First-principles data

Compound, Case, Functional, Remark, "Core-level C 1s binding energy (from the vacuum level, calibrated to one measured line) [eV]", Core-level C 1s binding-energy shift (relative to C bonded to 4 H in gaseous CH4) [eV]
gaseous tetrakis(ethylmethylamido)zirconium (Zr(NEtMe)4), "C atom (bonded to 3 H and N; one of 4 alike), isolated molecule", RPBE ΔSCF on r2SCAN+rVV10 geometries, "its lab check passed, but lacked some of these elements", 290.63, -0.21